Calculated properties

We ran r2SCAN+rVV10 shifted to the HSE06 gap on Cd3ZnTe4 in P-43m and found that its static refractive index n(0) is 2.70, its ε$_{inf}$ is 7.27, its refractive index at 589 nm is 3.03, its photon energy at which the direct absorption coefficient reaches 1 μm⁻¹ is 1.74 eV, its theoretical absorption onset relative to the band gap is 0.03 eV and its photon energy at which the direct absorption coefficient reaches 10 μm⁻¹ is 2.90 eV.

When Zr$_6$TiNb in I4/mmm is calculated with r2SCAN, the DOS at the Fermi level is 1.40 per eV per atom.

When Fe2AsS3 in Pm is calculated with r2SCAN, the EFG V$_{zz}$ (As) is 21.9 ×10²¹ V/m², the quadrupole asymmetry parameter for arsenic is 0.71, the size of the As NMR quadrupolar coupling C$_Q$ is 165 MHz and the max. NQR freq. (As) is 89.0 MHz.

When Sc$_2$MoB$_6$ in P6/mmm is calculated with r2SCAN, the bare Drude plasma energy is 3.57 eV, the minimum unscreened ħω_p over polarizations is 3.33 eV, the lowest plasmon excitation energy is 21.93 eV, the solar energy absorption of an opaque layer is 46 %, the T$_{vis}$ of a 10 nm film is 26 % and the hyperbolic bandwidth is 0.00 eV.

When NaMnGe$_2$Cl$_8$ in P-1 is calculated with r2SCAN+U+rVV10, the E$_{hull}$ is 129 meV per atom and the density ρ is 2.79 g/cm3.

When the 121Sb Mössbauer parameters of MnRhSb in F-43m is calculated with r2SCAN, the isomer shift (IS) at the Sb site relative to InSb is 1.91 mm/s and the eQV_zz(Sb) is 0.00 mm/s.

When Sb3TeCl7 in Cm is calculated with r2SCAN+rVV10, the formation energy is -0.88 eV per atom.

We ran r2SCAN+U on CaCo(PO$_4$)$_2$ in C2/m and found that its DOS at the Fermi level is 0.25 per eV per atom.

When SrLaCoO4 in Cmcm is calculated with r2SCAN+U, the size of the La NMR quadrupolar coupling C$_Q$ is 39.5 MHz, the max. NQR freq. (La) is 8.41 MHz, the EFG V$_{zz}$ (Co) is -0.93 ×10²¹ V/m², the quadrupole asymmetry parameter for cobalt is 0.18, the size of the Co NMR quadrupolar coupling C$_Q$ is 9.43 MHz and the max. NQR freq. (Co) is 2.01 MHz.

We ran r2SCAN on RbH$_5$ in C2/m and found that its electron effective mass m$_n$* (density of states) is 1.3 m_e, its conduction band effective density of states N$_c$ at room temperature is 3.7e+19 cm⁻³, its energy of the next conduction band above the lowest one is 2.12 eV, its effective mass (holes) is 1.1 m_e, its hole DOS mass m$_{dh}$ is 2.7 m_e and its effective DOS N$_v$ (T = 300 K) is 1.1e+20 cm⁻³.

When CsBiZnSe3 in P21/m is calculated with r2SCAN+rVV10, the size of the Bi NMR quadrupolar coupling C$_Q$ is 72.5 MHz, the max. NQR freq. (Bi) is 12.0 MHz, the EFG V$_{zz}$ (Zn) is -2.13 ×10²¹ V/m², the quadrupole asymmetry parameter for zinc is 0.58, the size of the Zn NMR quadrupolar coupling C$_Q$ is 6.27 MHz and the max. NQR freq. (Zn) is 1.78 MHz.

We ran r2SCAN+U on NpCl4 in I41/amd and found that its saturation magnetisation μ_0M_s is 0.27 T.